Computed values

At the rev-vdW-DF2//r²SCAN+rVV10 level, the reaction 1/2 F2(g) → F(surface) on initially bare NiAl(110), after adsorbing 8.7 F per nm² (0.92 nm² cell) (remark: r2SCAN+rVV10 missed its lab check; a rebuilt layer, which a real surface needn't reach) shows a mean ΔE_rxn from zero up to this coverage of -4.18 eV and a coverage-averaged reaction energy, 4.3 nm⁻² → this coverage of -4.42 eV.
According to HSE06-D3(BJ)//r²SCAN+rVV10, the ligand transfer F* + SiCl4 → Cl* + SiFCl3, which hands Cl to a top Hf atom (originally bonded to 5 F and 3 O; already with 1 Cl in place of as many F) on HfO2(-111) (monoclinic, fluorinated surface, 18.3 F/nm²) (periodic surface cell, 1.31 nm² in area) (remark: not checked against measurements; the starting surface has a lower form; the surface is metastable, as it has a lower form) has an E_ads of the reactant prior to reaction (more negative = stronger binding) of -0.59 eV, a reaction energy from the separated reactants to the separated products of 1.06 eV, a reaction energy before product desorption, relative to the separated reactants of 0.13 eV and a desorption energy (E_des) of the gas-phase product of 0.92 eV.
At the r2SCAN meta-GGA level, an extra K atom in porous organosilicate dielectric (SiCOH) with 2 CH3 : 3 Si (average of the lowest-energy sites of the cells) (remark: not checked against measurements; the glass is a bond-switching model; charge or spin leaves the guest in some cells) shows a transition level ε(+1/0) measured from the VBM of 5.37 eV.
According to r2SCAN meta-GGA, the N_O defect in a-In-Ga-Zn-O with a cation ratio of In:Ga:Zn = 3:2:1 (O site with Ga–O = 1.82 Å, Zn–O = 1.88 Å and In–O = 2.14 Å before defect formation) (remark: a learned potential made the glass; not checked against measurements, and a related check on crystals missed; one site in one model) has a transition level ε(+1/-1) measured from the VBM of 1.43 eV.
According to RPBE//rev-vdW-DF2, Al(C2H5)2F on Al-terminated Al3Ta(110) (remark: the same calculation in rev-vdW-DF2 missed its lab check on binding energies) has a G_ads (harmonic), 10 Pa, 200 °C of 0.77 eV, a G_ads (harmonic), 10 Pa, 300 °C of 1.07 eV and a G_ads (harmonic), 10 Pa, 400 °C of 1.36 eV.
At the harmonic transition-state theory on RPBE//rev-vdW-DF2 level, the reaction Ir(EtCp)(chd)* + O* → Ir(chd)* + cyclo[C(CH2CH3)(O)CHCHCHCH]* on Ir(111) (chd: 1,3-cyclohexadiene) (remark: the path may rise further; only an estimate, as no saddle converged) shows a log10 of the forward rate coefficient in s⁻¹ per surface site at 200 °C, for unit coverages of the reactants of 2.8, a log10 of the forward rate coefficient in s⁻¹ per surface site at 300 °C, for unit coverages of the reactants of 4.6, a log10 of the forward rate coefficient in s⁻¹ per surface site at 400 °C, for unit coverages of the reactants of 5.9 and a base-10 logarithm of the per-site reverse rate constant in s⁻¹ at 300 °C and unit coverages of -12.6.
At the rev-vdW-DF2 level, SiOC(CF3)(CHC(CF3)(O))* on Ru(0001) (remark: this method missed its lab check) shows a ΔE_form against gas-phase H2O, CH4, SiH4, HF and H2 of 6.39 eV.
According to r2SCAN meta-GGA, a Ga atom (bonded to 5 O; 3.99 Å from the defect) at interstitial H (charge -1; as H on metal; nearest metals Zn at 1.6 Å, Ga at 1.8 Å, Ga at 2.7 Å, Ga at 3.4 Å and Ga at 3.4 Å) in amorphous In-Ga-Zn oxide (In:Ga:Zn = 1:4:1) (remark: such values missed their lab check; a learned potential made the glass; usually not the lowest form at this charge) has a ⁷¹Ga quadrupolar coupling constant C_Q of 19.0 MHz and a quadrupole asymmetry parameter η of 0.64.
At the PBEsol on r²SCAN+rVV10 geometries level, a free-standing (100) slab of monoclinic (P21/c) ZrO2 with 6 cation layers (equilibrium in-plane lattice, per-area values based on the as-cut area, adsorbate-free) (remark: not checked against measurements) shows a specific surface energy (mean of both faces) of 1.59 J m-2, a total energy relative to the bulk m-phase (P21/c) of 459.1 meV per cation and a size of the vacuum-level shift from one face to the other of 0.00 eV.
At the harmonic transition-state theory on RPBE//rev-vdW-DF2 level, the reaction CH2OH* → CH2* + OH* on Ru/Si-terminated CsCl-type RuSi(110) shows a log10(k_f/s⁻¹) at 200 °C of 9.9, a log10(k_f/s⁻¹) at 300 °C of 10.5, a log10(k_f/s⁻¹) at 400 °C of 10.9 and a base-10 logarithm of the per-site reverse rate constant in s⁻¹ at 300 °C and unit coverages of 5.5.
According to HSE06-D3(BJ)//r²SCAN+rVV10 with a ωB97M-V cluster correction, the etch step (*N)2(*NH)Si(OCH3) + HF(g) → (*N)2(*NH)SiF + CH3OH(g) (HF replacing OCH3) on β-phase Si3N4 (0001) surface functionalized with NH2 at 6.0 groups/nm² and NH at 6.0 groups/nm² (simulation box with 1.50 nm² in-plane area) (remark: not checked against measurements) has an E_ads = E(surface + reactant) − E(surface) − E(reactant) of -0.64 eV, a reaction energy from separated reactants to separated products of -0.43 eV, an energy of the adsorbed products relative to the separated reactants of -0.84 eV and a desorption energy of the gas-phase product of 0.41 eV.
At the RPBE//r²SCAN+rVV10 level, the etch step (*Si)GeCl3 + *Si-Cl → *Si-*Si + GeCl4(g), where the two that stay were already bonded before the step (GeCl4 leaving, with a neighbour's Cl; once the site has reacted with 2 Cl2; Ge in place of the reacting Si atom) on (2×1) Si(100) with Cl on every dimer atom, one each (periodic surface cell, 1.18 nm² in area) (remark: r2SCAN+rVV10 missed its lab check on barriers; includes the strain of a crowded layer) shows an energy barrier referenced to an intermediate of 0.04 eV, an E_a,reverse relative to an intermediate of 1.47 eV and a max_(i<j) (E_j − E_i) along the reaction path, including desorption of 0.04 eV.
According to ωB97M-V//r²SCAN+rVV10, an inhibitor layer of methanesulfonic acid (bound by MeSO3H + OH* → CH3SO3* + H2O) on amorphous SiO2 with 4.1 OH per nm² (1.45 nm² cell) (remark: r2SCAN+rVV10 missed its lab check on layers' densities and losses; one patch of a glass that a learned potential made; the slab has a lower form) has a coverage at saturation, defined by site exhaustion or by further molecules gaining over 0.7 eV less than the first of 3.4 molecules per nm².
According to LAK on r²SCAN geometries, a Zn atom (bonded to 4 O; 3.69 Å from the defect) at an O vacancy holding one H (charge +1; as H on metal; the missing O was bonded to 2 Ga and 2 Zn; nearest metals Zn at 1.6 Å, Zn at 1.9 Å, Ga at 3.1 Å, Zn at 3.1 Å and Ga at 3.2 Å) in amorphous gallium zinc oxide with an atomic Ga:Zn ratio of 1:1 (remark: such values missed their lab check; a learned potential made the glass; includes a lasting rearrangement of the glass) has a ⁶⁷Zn C_Q of -16.1 MHz.
According to LAK on r²SCAN geometries, an O atom (bonded to 3 In and 1 Ga at 1.85 to 2.28 Å) in amorphous indium gallium oxide with an atomic In:Ga ratio of 1:1 (no defects, quench #4) (remark: such values missed their lab check; a learned potential made the glass) has an oxygen-17 quadrupolar coupling C_Q of -1.93 MHz.
According to r2SCAN meta-GGA, wurtzite AlN with B on 4.17% of the cation sites ((0001) film at -1% biaxial strain, one quasi-random Al46B2N48 cell, uniform polarization reversal through the layered hexagonal structure) (remark: not checked against measurements) has an energy barrier for polarization reversal of 499.2 meV per formula unit and an energy of the switched state referenced to the as-built state, dopants staying on the same sites of 0.0 meV per formula unit.
At the RPBE on rescaled r²SCAN geometries level, an extra H atom in amorphous Ti35Al15N50 (mean over cells, without zero-point energy) (remark: not checked against measurements; one hop may have a higher saddle; for H in metallic glasses such barriers are mostly above the measured ones; a learned potential made the glass) shows an E_a for permeation from H2(g) per atom of 1.42 eV and a diffusivity activation energy (E_a) of 1.82 eV.
According to r2SCAN meta-GGA, an O vacancy with one H inside, in amorphous InGaO (cation ratio In:Ga = 2:1) (H attached to both Ga (1.64 Å) and In (2.26 Å), 2.53 Å from the closest O, charge state q = +1) (remark: a learned potential made the glass; this method's wavenumbers just missed their lab check) has a largest harmonic wavenumber of the hydrogen vibrations of 1603 1/cm and a q_Bader(H) of -0.49 e.
At the HSE06 hybrid DFT level, a B–vacancy defect pair (BC–VC) in 4H-SiC (4H polytype, charge 0, spin 1/2, on the quasi-cubic site of C and the quasi-cubic site of C, about C1 symmetry, nucleus: Si with 2 C at 1.87 Å and 1 B at 1.92 Å, 3.23 Å from the atom with the most spin) (remark: the isotropic part lacks core polarization) shows an isotropic ²⁹Si hyperfine parameter A_iso of -88.3 MHz and an anisotropic ²⁹Si hyperfine constant b (A∥ = a + 2b) of -10.3 MHz.
At the LAK on r²SCAN geometries level, Si3Ge (P-4m2) with 12.5% P occupancy of the Ge sites (dopant density 1.5×10²¹ cm⁻³) (periodically doped ordered alloy, neutral impurities, r2SCAN cell parameters from before doping, excluding SOC) (remark: not checked against measurements) shows an energy of the conduction valley at 0.33 of the way from Γ to Z relative to the band edge (undoped host) of 0.156 eV and a change on doping in the energy of the conduction valley at 0.33 of the way from Γ to Z relative to the band edge of 0.039 eV.
At the ωB97X-D3(BJ) level, gaseous B(OEt)⁻ (doublet, in loosely held pieces, anion of: ethoxoboron) shows a distance between the boron and oxygen atoms of 1.238 Å.
At the PBE0-D3(BJ)//ωB97X-D3(BJ) level, the gas-phase abstraction Ni(acac)2 + H → Ni(CH3C(O)CHC(CH2)O)(acac) + H2 (acac: acetylacetonate) (remark: the same calculation in ωB97M-V missed its lab check on activation energies; a ground state's spin is unsure) shows an enthalpy of activation at 298 K relative to the separated reactants on the quartet path of 14.1 kJ mol⁻¹.
At the r²SCAN with semicore states level, an In atom (bonded to 6 O at 2.11 to 2.36 Å) in non-crystalline InGaZnO4 formed by cooling at 270 kelvin per picosecond (no defects, quench #7) (remark: such values missed their lab check, which had only other elements; a learned potential made the glass; the sign means little, as η is near 1) shows a ¹¹⁵In NQCC (C_Q) of 145 MHz.
According to r²SCAN+rVV10, HBr adsorbed on GaN(0001), with OH on three in four of the top Ga atoms and H2O on the rest (coverage 0.95 per nm², intact) (remark: the slab has an unscreened polarization field; the surface is metastable, as it has a lower form; at best metastable, as a reacted form is lower in r2SCAN+rVV10) has a net charge of the adsorbed species by Bader partitioning of -0.01 e and a vacuum energy level shift on adsorption of 0.25 eV.